Simulation summary

According to optB88-vdW, Li3Al2 in R-3m (remark: doubtful: it includes the strain energy of another functional's geometry) has a ΔHf of -0.26 eV atom⁻¹.
According to DFT-PBE, Cr23C6-type Ni23B6 has a ΔHf of -0.19 eV atom⁻¹.
According to PBE+D3(BJ), W3S5Te in Cm has a ΔHf of -0.80 eV atom⁻¹.
At the PBE+D3(BJ) level, AgLiS in Cmcm (remark: doubtful: it includes the strain energy of another functional's geometry) shows a ΔHf of -0.68 eV atom⁻¹.